Calculated properties

Task: estimate the PBEsol result for Fr2MoOCl5(1 0 0) (space group No. 107) (t_film = 14.5 Å).
Answer: ionisation energy 5.3 eV

Task: estimate the HSE03+SOC result for the (010) surface of Cd4ZnS4Se (space group Imm2) (6.1 Å film).
Answer: ionisation energy 6.1 eV

Task: estimate the PBEsol result for Ag2GaBS4(1 0 0) (space group No. 82) (t_film = 8.2 Å).
Answer: ionisation energy 5.7 eV

Q: What does PBEsol give for a substitutional zirconium impurity at the titanium site in a sheet of titanium dichloride (1 in every 12 substituted)?
A: The ionisation energy is 4.2 eV.

Q: What does HISS give for In5NP3As(0 1 0) (space group No. 8) (t_film = 4.0 Å)?
A: The ionisation energy is 6.2 eV.

Q: What does LDA give for a two-dimensional (2D) nanosheet of scandium thiophosphate?
A: The ionisation energy is 6.5 eV.

Task: estimate the MGGAC result for a two-dimensional (2D) nanosheet of TeSe2 (space group No. 166) (thickness of 2 layers).
Answer: ionisation energy 5.9 eV

Q: What does r2SCAN give for Hg2Zn3S2Te3(0 1 0) (space group No. 44) (t_film = 8.5 Å)?
A: The ionisation energy is 5.0 eV.

Q: What does PBEsol+U give for α-uranium trioxide(10-10) (space group No. 164) (t_film = 19.5 Å)?
A: The ionisation energy is 7.3 eV.

Task: estimate the HSE06 result for CdHg2Zn2Se5(0 1 0) (space group No. 44) (t_film = 6.3 Å).
Answer: ionisation energy 5.8 eV

Q: What does r2SCAN give for zinc telluride(0 1 0) (space group No. 59) (t_film = 13.2 Å)?
A: The ionisation energy is 5.3 eV.
As measured, ZnTe (F-43m) has an ionisation energy of 5.79 eV.

Q: What does r2SCAN+D4 give for the (100) surface of RaZnPF (space group P4/nmm) (8.3 Å film)?
A: The ionisation energy is 3.7 eV.